compound  space group  case  functional  pair binding energy (Ca_Zr^{-2} + Ta_Zr^{+1} → (Ca_Zr-Ta_Zr)^{-1}, > 0 is attractive) [eV]  pair binding energy (Ca_Zr^{-2} + Ta_Zr^{0} → (Ca_Zr-Ta_Zr)^{-2}, > 0 is attractive) [eV]
monoclinic zirconium dioxide  P2_1/c  Ca-Ta pair (Ca_Zr–Ta_Zr)  PBE0  0.51  0.13